First-principles data

Calculations on Si_Ga-Mg_Ga in cubic GaAs (charge 0, Cs symmetry, local vibrational mode: the 4th highest of 6) with r2SCAN meta-GGA yield a fractional contribution of the defect's magnesium atom to the kinetic energy of the mode of 0.76, a fraction of the mode's kinetic energy on an As atom 2.52 Å from the defect's Mg (larger fraction of 2 such atoms) of 0.12, a mode kinetic energy fraction on As at 2.52 Å from the defect Mg atom (lower value of 2 such neighbors) of 0.11 and a tilt of the defect Mg atom's oscillation direction away from ⟨110⟩ of 0 degrees. With r2SCAN meta-GGA, we obtain for B_Be-B_Be in wurtzite BeO [P63mc, hexagonal] (charge -2, C1 symmetry, local vibrational mode: the 2nd highest of 2) a fractional contribution to the kinetic energy of the mode from one oxygen atom located 1.39 Å from the defect boron of 0.28, a proportion of the vibrational mode's kinetic energy carried by the defect B with the smaller separation from its closest O of 0.25, a modal KE fraction on the defect B with the larger d_min(B–O) of 0.24, a fractional contribution to the kinetic energy of the mode from one oxygen atom located 1.44 Å from the defect boron of 0.08 and an inclination to the crystallographic c axis of the motion of whichever defect B is nearer to its closest O of 32 degrees.